Computed values

ScAuSi (P-6m2), (11-20) surface, 4.2 Å film by PET-OMAD-S (machine-learned potential) → surface energy 1.55 J/m²
tetragonal NaLaHfZrO6 (I-4) by GGA-PBE → density 6.394 g/cm³, mean distance to the nearest neighbour 2.185 Å, lattice constant a 5.726 Å, lattice constant c 8.359 Å, mean distance from Zr to its 6 nearest neighbours 2.101 Å, mean distance from Hf to its 6 nearest neighbours 2.089 Å
rhombohedral Li2Pd4ZnSn (R-3m), In_{Zn} center, 1/4 substitution by GGA-PBEsol → density of states within about 0.4 eV of the Fermi level 0.383 states/eV per atom
rhombohedral MnZnPCl (R3m), 2D sheet, thickness of 2 layers by PBE+D3(BJ) (remark: not the ground state; doubtful: the k-mesh, or the interpolation on it, may be too coarse) → magnetic moment 1.23 μB per atom
InGa2P2As (Imm2), (100) surface, 6.1 Å film by PET-OMat-S (machine-learned potential) → surface energy 0.62 J/m²
Mg5CdO6 (C2/m), (100) surface, 13.9 Å film by r²SCAN → electron affinity 3.02 eV
monoclinic YSc4AlInN7 (Cm) by GGA-PBE (remark: doubtful: it includes the strain energy of another functional's geometry) → formation energy -1.39 eV per atom
AlBP2 (Imm2) by DFT-LDA → density of states within about 0.4 eV of the Fermi level 0.155 states/eV per atom
tetragonal Fe2Co3Al (P4/mmm) by GGA-PBE → bulk modulus 180 GPa
orthorhombic Al2Ga2P3As (Amm2) by PET-OMat-S (machine-learned potential) → shear modulus (Hill average) 45.43 GPa, Young's modulus (Hill average) 113.3 GPa, Poisson's ratio (Hill average) 0.247, Vickers hardness (empirical estimate) 6.860 GPa, longitudinal speed of sound in a polycrystal 6.230 km/s, transverse speed of sound in a polycrystal 3.612 km/s
PtCu5 (C2/m) by MACE-MPA-0 (machine-learned potential) → volume 12.8 Å³ per atom
rhombohedral PbSnSSe(11-20) surface (R3m), 12.8 Å thick film by DFT-LDA → electron affinity 3.81 eV
orthorhombic NbPdSi(001) surface (Pnma), 7.4 Å thick film by GGA-PBEsol → density of states within about 0.2 eV of the Fermi level 0.819 states/eV per atom
rhombohedral Pb4Sn4S4Te3Se (R3m) by PET-OMat-S (machine-learned potential) → elastic constant C44 26.09 GPa, highest zone-centre vibration of the computed cell 171.8 cm⁻¹, energy of mixing from PbSnSSe and PbSnSTe in the R3m structure 3.638 meV/atom, Poisson's ratio (Hill average) 0.279, longitudinal speed of sound in a polycrystal 2.930 km/s, transverse speed of sound in a polycrystal 1.623 km/s
rhombohedral Li4CaCdGe2 (R-3m), Sc_{Ca} center, 1/4 substitution by GGA-PBEsol (remark: doubtful: it includes the strain energy of another functional's geometry) → substitution energy 0.04 eV
trigonal Ga3AlAs4 (P3m1), V_{As}^{0} center (site 1 of 4), 32-atom supercell by DFT-LDA (remark: doubtful: the moment doesn't fit the electron count, so bands are partly filled on this k-mesh) → net spin moment of the cell 0.667 μB, largest spin moment on one atom 0.123 μB